amorphous form of InGaZnO4, O atom (bonded to 1 In and 2 Ga; 3.74 Å from the defect) at interstitial H (charge +1; as a hydroxyl; nearest metals Ga at 2.3 Å, Zn at 2.6 Å, In at 2.8 Å, In at 2.9 Å and In at 3.0 Å) by LAK on r2SCAN geometries (remark: such values missed their lab check; a learned potential made the glass; includes a lasting rearrangement of the glass) -> quadrupole coupling C_Q of ¹⁷O 5.07 MHz